First-principles data

Ta4Ni3 (P6/mmm)
functional: EAM (force field)
remark: without LO-TO splitting
maximum zone-center phonon frequency (no LO-TO splitting): 337 1/cm

C₄Ge₂SiSn (Aem2)
functional: GFN1-xTB (tight binding)
relative energy E_rel (reference: I-4 ordering): -0.280 meV/atom

Co₂B (cobalt boride) (I4/mcm), at 5 GPa
functional: DFT (r2SCAN)
relative volume change: -1.724 %

Cu-Au-Sn compound Cu₂AuSn (P4/mmm)
functional: DFT (PBEsol)
DOS within ~0.2 eV of EF: 0.300 states/eV per atom

Fe₄GaAlN₂ (iron gallium aluminum nitride) (P-6m2)
functional: DFT (PBEsol)
DOS within ~0.2 eV of EF: 0.873 states/eV per atom
spin polarization near EF: -33.05 %
largest atomic spin magnetic moment: 0.184 μ_B

GeHfO₇Sr₃ (I4mm)
functional: MACE-MPA-0+D3(BJ) (machine-learned potential)
enthalpy of formation: -3.05 eV/atom

Mo3NbW2Ag2 (Pmm2), at 3 GPa
functional: HSE12
remark: doubtful: it relaxed to a cell whose proportions differ from the given one's by over 8%
volume per atom: 16.3 Å³ per atom

CsNa₂TaSe₄ (cesium sodium tantalum selenide) (I-42m)
functional: DFT (PBEsol)
C33: 24.39 GPa
C44: 4.55 GPa
Poisson's ratio νH in the Hill approximation: 0.354
longitudinal wave speed cL in a polycrystal: 2.510 km s⁻¹
aggregate shear-wave velocity VS: 1.192 km s⁻¹
Debye temperature from elastic constants: 125.3 K

Cu₂HgSe₂SiTe₂ (Fmm2)
functional: DFT (PBEsol)
DOS within ~0.4 eV of EF: 0.158 states/eV per atom

beta-SiZr (Cmcm), +2.25% uniaxial strain along [100]
functional: SCAN
DOS within ~0.2 eV of EF: 0.259 states/eV per atom
Fermi-surface average of vF: 4.844 10⁵ m/s

ZrV₃Co₄Ge₄ (zirconium vanadium cobalt germanide) (Pm)
functional: MACE-MPA-0 (machine-learned potential)
minimum optical phonon frequency ω_min at the Γ point (imaginary modes negative): 68.03 1/cm

Rh-Cu compound Rh₅Cu₂ (Immm)
functional: PET-OMat-S (machine-learned potential)
K0: 213 GPa